formula, symmetry, functional, result
YAu6Ga2, No. 12, r2SCAN, atomic volume 19.2 Å³/atom
YRuPdSi2, I-4m2, r2SCAN, "abs. cross section per particle volume (small sphere in water, 400–700 nm) 21 μm²/μm³; abs. cross section per particle volume (small sphere in water, 700–1350 nm) 5.1 μm²/μm³"
Tl2PbTcCl8, P-1, r2SCAN+rVV10, hole effective mass at 11° from [1−10] 2.4 m_e; mh at 5° to [001] 12 m_e; hole effective mass at 20° from [110] 17 m_e
BaMoO3, No. 123, r2SCAN, Néel transition temperature 566 K; magnetic transition temperature from mean-field theory (MFT) 743 K; θCW -375 K; magnon bandwidth 292 meV; max. magnon speed 99 km/s; slowest magnon speed 55 km/s